Computed values

Crystal; Space group; System; Method; Result
Si₅O₄N₄; Pmn2₁; (111)-oriented surface; DFT-r2SCAN; surface formation energy 1.98 J m⁻²
Ca₃InTe₄; Pm3̄m; -; DFT-r2SCAN; "shear elastic modulus 23 GPa; tensile modulus 58 GPa"